DFT results

According to GFN1-xTB (tight binding), In2PAs in P-4m2, #115 has a V/N of 27 Å^3/atom.
At the MACE-MPA-0 (machine-learned potential) level, a 2D sheet of NiRuCl6 (isotropic in-plane strain of -0.5%) shows a lowest Γ-point phonon frequency excluding acoustic modes (imaginary reported as negative) of 100.1 1/cm.
According to MACE-MPA-0 (machine-learned potential), Ruddlesden–Popper Ti3La2K2O10 (biaxially strained by +1.6% in the (110) plane, cell otherwise fixed) has a strain energy per atom of 4.318 meV/atom and a mean in-plane stress σ_∥ (positive = tensile) of 2.998 GPa.
According to DFT-r2SCAN, HgPbF3 in R3c, #161 has a DOS near E_F (about ±0.2 eV) of 0.554 states/eV per atom.
At the WC level, VZrN2 in P-3m1, #164 shows a magnetization M of 0.3 μ_B/atom.
At the DFT-PBE level, TiNbCo4 in F-43m shows a DOS near E_F (about ±0.2 eV) of 1.365 states/eV per atom, a spin polarization P close to the Fermi level of -14.44 % and a highest spin magnetic moment among all atomic sites of 0.463 Bohr magnetons.
At the DFT-r2SCAN level, NbTa2AsO10 in Pm, #6 shows a theoretical direct band gap of 1.243 eV.
At the PET-MAD-S 1.6 (machine-learned potential) level, La2Ag4SnGa in R-3m shows a C11 of 63.55 GPa, a C12 of 73.20 GPa, a C13 of 58.37 GPa, a C33 of 91.89 GPa and a C44 of -0.41 GPa.
At the DFT-PBEsol level, rock-salt SnSb in Fm-3m (remark: without LO-TO splitting) shows a maximum zone-center phonon frequency (no LO-TO splitting) of 86 1/cm.
At the DFT-PBEsol level, Pd2TiZrSi4 in Pm, #6 shows a V/N of 15 Å^3/atom.
At the DFT (LDA) level, NbLa3O7 in Cmcm, #63 (+2.4% [100] uniaxial strain) (remark: doubtful) shows an electron effective mass m* of 1.59 m₀.
At the DFT-PBEsol level, Al3Cu in P-6m2, #187 shows a density ρ of 4.054 g/cm3, an average distance from each atom to its closest neighbor of 2.636 angstrom, a cell length a of 2.804 angstrom, a unit-cell parameter c of 8.693 angstrom and a mean distance between the copper site and the 6 closest atoms of 2.580 angstrom.